First-principles data

Al7BN8 (Cm), Ni at the B position, atomically ordered alloy by r2SCAN → nearest-neighbor Ni-N distance (charge state +1) 1.90 Å, off-center distance of the Ni dopant, charge state +1 0.09 Å, nearest-neighbor Ni-N distance (charge state 0) 1.94 Å, off-center distance of the Ni dopant, charge state 0 0.07 Å, nearest-neighbor Ni-N distance (charge state -1) 2.03 Å, off-center distance of the Ni dopant, charge state -1 0.13 Å